Simulation summary

With r2SCAN, we obtain for $\mathrm{Be_{i}}$ diffusion in baddeleyite (zirconium(IV) oxide) (path: the lowest for long-range travel along one line, charge +2) (remark: it may have changed its form; not checked against measurements) an activation energy for migration under hydrostatic strain, volume change +1.5% of 0.546 eV and a diffusion barrier at -2% equibiaxial strain in the (001) plane of 0.566 eV.

With HSE06 at r²SCAN's lattice, we obtain for a $\mathrm{H_{i}}$-$\mathrm{C_{O}}$ pair in monoclinic HfZrO$_{4}$ (hafnium zirconate) [Pc, No. 7] (polar orthorhombic phase, Hf and Zr in alternate (001) planes, charge +3, at a 3-fold site of O, C1 symmetry, local vibrational mode: the 3rd highest of 5, a bend or wag of H across its bond to C) (remark: the structure may be metastable in r2SCAN) a wave number within the harmonic approximation of 1203 cm^-1.

With LAK on r²SCAN geometries, we obtain for an O atom (bonded to 1 In, 1 Ga and 2 Zn; 3.91 Å from the defect) at interstitial H (charge -1; as a hydroxyl; nearest metals Ga at 2.2 Å, Zn at 2.3 Å, Ga at 2.7 Å, Ga at 2.7 Å and In at 3.0 Å) in a-InGaZnO$_{4}$ (remark: such values missed their lab check; a learned potential made the glass; metals trap two of the electrons, and in HSE06 such forms are almost never as stable as charge +1) an oxygen-17 quadrupolar coupling C_Q of -2.33 MHz.

With ωB97M-V//ωB97X-D3(BJ), we obtain for the SO$_{2}$ + H channel of gas-phase HSO$_{2}$ dissociation (remark: not checked against measurements) a bond dissociation energy (BDE) at 0 K of 0.71 eV.

With detailed balance with unit sticking on optB88-vdW//rev-vdW-DF2, we obtain for Hacac adsorbed on Co/Si-terminated CoSi(100) (Hacac: acetylacetone (enol)) (remark: the same calculation in rev-vdW-DF2 missed its lab check on binding energies) a base-10 logarithm of the desorption rate constant in s⁻¹ at 200 °C of 2.1, a base-10 logarithm of the desorption rate constant in s⁻¹ at 300 °C of 5.1 and a base-10 logarithm of the desorption rate constant in s⁻¹ at 400 °C of 7.1.

Calculations on gaseous CuH(dmap) (name: (1-dimethylamino-2-propoxo)hydridocopper) with ωB97M-V//ωB97X-D3(BJ) (remark: not checked against measurements) yield an IE_v of 8.41 eV, an adiabatic ionization potential with rearrangement of the cation of 5.18 eV and an adiabatic electron affinity (AEA) of 1.74 eV.

With TASK, we obtain for an O vacancy with added 2 H near the interface of amorphous HfO2 on monolayer WSe2 (2.0 Å into the amorphous HfO2 from interface 1) (remark: one site in one model; one charge is only metastable; the same calculation in HSE06 missed its lab check) an E$_{t}$ − E$_{V}$ (+2/+1, ML WSe$_{2}$) of 2.30 eV and an E$_{t}$ − E$_{V}$ (+1/0, ML WSe$_{2}$) of -0.17 eV.

Calculations on a Ti atom (bonded to 4 I, and to O and 2 Ru of the surface) of intact adsorbed TiI4 on O(2×2)/Ru(0001) surface with hcp-site O at 1/4 ML coverage (coverage 0.99 per nm²) with r²SCAN+rVV10 (remark: partly dissociated, with a bond stretched by over 18%; at best metastable, as a reacted form is lower; a bond of the surface opens) yield a smallest bonded Ti–I distance of 2.64 Å, a d$_{max}$(Ti–I) of 3.09 Å, a d(Ti–O_surf) of 1.77 Å, a shortest Ti–Ru_surf bond distance of 2.94 Å, a maximum Ti–Ru bond distance to the substrate of 3.06 Å and a vertical distance above the highest heavy atom of the adsorbate-free surface of 1.2 Å.

With CCSD(T)//ωB97X-D3(BJ), we obtain for gaseous Nb(NH2)4 (name: tetraamidoniobium) (remark: not checked against measurements; a ground state's spin is unsure; the ion is at best metastable) an adiabatic electron affinity (AEA) of -0.28 eV and an anion VDE of 0.70 eV.

Calculations on the initial uptake of tricarbonyl(1,3-cyclohexadiene)ruthenium after the inhibitor butanal (100 Pa; a layer with a one-molecule gap in each cell wherever it stays) on pristine TiN(100) against an amorphous SiO$_{2}$ surface carrying 4.1 OH groups per nm² (precursor at 10 Pa) with transition-state theory on rev-vdW-DF2//r²SCAN+rVV10 (no better than guessing on published processes) (remark: this method missed its lab check on sticking probabilities; first steps on ideal surfaces, not a film's selectivity; one patch of a glass that a learned potential made; the limits are for a further step that takes 1 s or no time; the slab has a lower form; this approach missed its lab check on selectivity; uptake on SiO2 may be too low; uptake on TiN(100) is rough) yield a lower-bound estimate of the decadic logarithm of the uptake-rate ratio of TiN(100) to SiO$_{2}$ at 150 °C of -22.6, a lower-bound estimate of the decadic logarithm of the uptake-rate ratio of TiN(100) to SiO$_{2}$ at 250 °C of -18.3, a lower-bound estimate of the decadic logarithm of the uptake-rate ratio of TiN(100) to SiO$_{2}$ at 350 °C of -15.4, an upper bound on log10(r_TiN(100)/r_SiO$_{2}$) at 150 °C of -13.2, an upper bound on log10(r_TiN(100)/r_SiO$_{2}$) at 250 °C of -8.9 and an upper bound on log10(r_TiN(100)/r_SiO$_{2}$) at 350 °C of -7.7.

With ωB97M-V/SMD//B3LYP-D4 with 12 explicit outer waters plus a DLPNO-CCSD(T) correction found without them, we obtain for the aqueous equilibrium [SiO(OH)3]⁻ + C6H5NO2 ⇌ [Si(C6H4NO2)(OH)4]⁻ (ligand, in any protonation state: picolinate) (remark: not checked against measurements, and ωB97M-V/SMD's mean absolute error on binding constants is 1.8 log units) a common logarithm of the reaction equilibrium constant at 25 °C of -1.5.

With B2GP-PLYP-D3(BJ)//ωB97X-D3(BJ), we obtain for the removal of OH from gaseous Ca(OH)$_{2}$ to leave Ca(OH) (remark: not checked against measurements) a bond dissociation energy (BDE) at 0 K of 4.58 eV.

Calculations on a Hf atom (bonded to 8 O at 2.06 to 2.30 Å; 5.6 Å into the amorphous HfO2 from the interface) in a stack of amorphous HfO$_{2}$/monolayer MoS$_{2}$ stack with HSE06 ΔSCF on HSE06+D3(BJ) geometries (remark: atoms' shifts narrowly missed their lab check; one small model of the interface; the frozen core made Hf's shifts 21% too large in test molecules) yield a Hf 4f core-electron binding energy shift (ΔCEBE), with the a-HfO$_{2}$ interior average set to zero of 0.03 eV.

With r2SCAN, we obtain for an unsupported 1.17-nm-thick nanosheet with (001) faces, made of tetragonal MoSi$_{2}$ (moly disilicide) [I4/mmm, No. 139] (9 atomic layers, both faces Si-terminated and cut 1.29 Å above the next Mo layer, with 9.7 F atoms/nm² adsorbed in an ordered layer on the top face, 300 K, current along [110]) (remark: not checked against measurements) a width-normalized ballistic conductance of 5.18 G₀/nm, a ballistic conductance normalised to cross-sectional area of 0.342 ×10¹⁵ S/m², a ballistic conductance per unit area normalised by its bulk value of 3.04, a conductivity normalised by its bulk value at the same constant τ of 2.45 and a ballistic conductance ratio G/G$_{clean}$ (same crystallographic direction) of 1.50.

With r²SCAN-D4//ωB97X-D3(BJ), we obtain for the gas-phase dissociative ionization e⁻ + AsH2Me → AsH2 + CH3⁺ + 2 e⁻ (remark: not checked against measurements) a thermochemical onset at 0 K of 12.59 eV.

With ωB97M-V//ωB97X-D3(BJ), we obtain for the gas-phase oxidative addition of SiH$_{2}$Cl$_{2}$ to CuCl to form Cu(SiH$_{2}$Cl)Cl$_{2}$ (remark: this method missed its lab check on activation energies) an enthalpy of activation at 298 K (triplet pathway, from separated reactants) of 252.4 kJ/mol.

With rev-vdW-DF2, we obtain for single Ti adatom on a free-standing pristine 1H-NbS$_{2}$ monolayer (at the transition state for passing through) a deformation energy of the sheet of 5.05 eV.

With r²SCAN molecular dynamics, we obtain for the recoil ejection of SiF3 from the surface of Si0.5Ge0.5(100)-(2×1), with one H on each dimer atom, then modified (H replaced by F: 4.9 per nm²) (kick along the outward normal to the group SiF3 as a whole, which has 1 Si-Ge bond to the surface and whose Si lies 0.89 Å below the highest atom, 1.22 nm² cell at 0 K, one trajectory after a recoil of 4.057 eV) a ΔE$_{pot}$(t = 17.8 fs) of 0.60 eV, a ΔE$_{pot}$(t = 37.3 fs) of 1.42 eV, a ΔE$_{pot}$(t = 59.8 fs) of 2.12 eV, a ΔE$_{pot}$(t = 91.3 fs) of 2.82 eV and a ΔE$_{pot}$(t = 133.3 fs) of 3.32 eV.

Calculations on electron-impact ion-pair formation from gas-phase MoO$_{2}$Cl(NH$_{2}$) producing MoO$_{2}$Cl⁻ and NH$_{2}$⁺ with B2GP-PLYP-D3(BJ)//ωB97X-D3(BJ) (remark: not checked against measurements; a ground state's spin is unsure) yield a thermochemical onset at 0 K of 12.83 eV.

Calculations on a $\mathrm{P_{Si}}$-$\mathrm{Ga_{Si}}$ pair in low quartz (silicon(IV) oxide) (charge 0) with r2SCAN yield a Q_O (Bader, single atom at r = 2.9 Å from the defect centre) of -1.49 e, a Q_O (Bader, single atom at r = 3.1 Å from the defect centre) of -1.62 e, a Q_Si (Bader, single atom at r = 3.4 Å from the defect centre) of 3.26 e, a Q_Si (Bader, single atom at r = 3.5 Å from the defect centre) of 3.25 e, a Q_Si (Bader, single atom at r = 3.8 Å from the defect centre) of 3.26 e and a Q_Si (Bader, single atom at r = 3.9 Å from the defect centre) of 3.25 e.

With optB88-vdW//rev-vdW-DF2, we obtain for MoOCl$_{4}$* → MoCl$_{4}$* + O* on Mo(321) already carrying 10.8 × 10¹⁴ H adatoms/cm² (1.11 nm² cell) (remark: the same calculation in rev-vdW-DF2 missed its lab check on clean surfaces' barriers; the barrier may be too high, as the path starts above the reactants' lowest state; the layer rearranges into a higher form than its reference, and a lower one may exist; further bonds break past the saddle) a transition-state energy referenced to the vapour-phase reactant of -4.61 eV.

Calculations on the reaction MoO2Cl2 → MoO2Cl* + Cl* at a full inhibitor layer of ethanol (bound by EtOH → C2H5O* + H*; 5.1 per nm²) on bare C54-phase TiSi$_{2}$(001) (1.57 nm² cell, gas at 10 Pa) with transition-state theory on rev-vdW-DF2//r²SCAN+rVV10 (remark: not checked against measurements; from a constrained structure, not a true saddle; the product can fall back, so it assumes a further step that takes 1 s; the slab has a lower form; the top may be a constrained point on the way into the layer; with estimated vibrations) yield a log10 of the net turnover frequency in s⁻¹ at 250 °C, neglecting competing reactions of -3.0, a log10 of the net turnover frequency in s⁻¹ at 400 °C, neglecting competing reactions of -5.4 and a log10 of the net turnover frequency in s⁻¹ at 550 °C, neglecting competing reactions of -7.0.

With ωB97X-D3(BJ), we obtain for the reactant complex for gas-phase oxidative addition of NH$_{3}$ to Co(CO)$_{3}$ to give CoH(NH$_{2}$)(CO)$_{3}$ (doublet) a S − S(separated reactants) at 298 K and 1 bar of -123.5 J/(mol K), a Hirshfeld fragment charge (first reactant) of -0.25 e and a total spin population on the atoms of the first reactant of 0.98.

Calculations on the point defect $\mathrm{C_{N}}$ in AlN (aluminium nitride) (net spin 2 μB at charge +1 and 1 μB at charge 0) with r²SCAN + one-dimensional multiphonon theory with HSE06 coupling (remark: such values missed their lab check badly, and real capture can be far faster) yield a direct multiphonon hole capture cross-section at room temperature, charge state 0 of 3.3e-16 cm².